Simulation summary

With r²SCAN, we obtain for CuAg4In in P4/mmm an interband ε_2 at 0.5 eV of 54, an interband ε_2 at 0.75 eV of 18, an interband ε_2 at 1 eV of 11, an interband ε_2 at 1.25 eV of 7.9, an interband ε_2 at 1.5 eV of 7.0 and an interband ε_2 at 2 eV of 11.
With r²SCAN, we obtain for Mg5Rh2ZnIn2 in P4/mbm an interband ε_2 at 3 eV of 11 and an interband ε_2 at 5 eV of 3.7.
Calculations on Y5Ag2Si2 in Cmce with r²SCAN yield an interband ε_2 at 0.5 eV of 63, an interband ε_2 at 0.75 eV of 41, an interband ε_2 at 1 eV of 27, an interband ε_2 at 1.25 eV of 18, an interband ε_2 at 1.5 eV of 14 and an interband ε_2 at 2 eV of 14.
Calculations on Sr3Pd2Au9 in Immm with r²SCAN yield an interband ε_2 at 3 eV of 10 and an interband ε_2 at 5 eV of 5.0.
Calculations on InBi2 in I4/mmm with r2SCAN+rVV10 yield an interband ε_2 at 0.5 eV of 42, an interband ε_2 at 0.75 eV of 30, an interband ε_2 at 1 eV of 28, an interband ε_2 at 1.25 eV of 41, an interband ε_2 at 1.5 eV of 32 and an interband ε_2 at 2 eV of 28.
With r²SCAN, we obtain for SrZn5 in Cmcm an interband ε_2 at 0.5 eV of 70, an interband ε_2 at 0.75 eV of 39, an interband ε_2 at 1 eV of 24, an interband ε_2 at 1.25 eV of 24, an interband ε_2 at 1.5 eV of 24 and an interband ε_2 at 2 eV of 26.
Calculations on MgAg3ZnGa in P21/m with r²SCAN yield an interband ε_2 at 0.5 eV of 140, an interband ε_2 at 0.75 eV of 101, an interband ε_2 at 1 eV of 63, an interband ε_2 at 1.25 eV of 44, an interband ε_2 at 1.5 eV of 28 and an interband ε_2 at 2 eV of 14.
With r²SCAN, we obtain for Y2Ni2Ir2P3 in I-4m2 an interband ε_2 at 0.5 eV of 31, an interband ε_2 at 0.75 eV of 25, an interband ε_2 at 1 eV of 20, an interband ε_2 at 1.25 eV of 21, an interband ε_2 at 1.5 eV of 17 and an interband ε_2 at 2 eV of 18.